DFT results

When ThSnSe3 (P21/m) is calculated with HSE06 hybrid DFT, the V/N is 28.3 Å3/atom.
We ran r2SCAN meta-GGA on TiPt2Al5 (P2/m) and found that its V/N is 15.1 Å3/atom.